Simulation summary

compound; case; functional; remark; calculated mean energy of the majority-spin C p level in the gap relative to the VBM [eV]; calculated lowest energy of the majority-spin C p-like state in the forbidden gap, measured from the valence-band maximum [eV]; calculated E_top of the majority-spin C p gap level − E_VBM [eV]; electron filling of the majority-spin carbon p level in the bandgap [%]; on-site C contribution to the majority-channel C p state in the forbidden gap [%]
AlN (P63mc) with C on 6.25% of the Al sites (3.0×10²¹ cm⁻³); periodic array of neutral dopants, at the undoped r2SCAN lattice, site symmetry m, no spin-orbit coupling; LAK on r2SCAN geometries; not checked against measurements; 2.95; 2.79; 3.06; 100; 49